First-principles data

HSE06 gives the Y-Y pair (YHf–YHf) in hafnium dioxide (HfO$_2$) in Pca2$_1$, orthorhombic (lowest formation energy configuration for each q) (remark: not checked against measurements) a V$_{rel}$ (q = 0) of 18.3 Å3, a slope of the defect formation energy versus biaxial strain in the (001) plane (tensile positive) for charge state 0 of -319 meV/% and a ∂E$_{form}$/∂ε for [100] uniaxial loading with free lateral relaxation, tensile strain positive, charge 0 of -59 meV/%.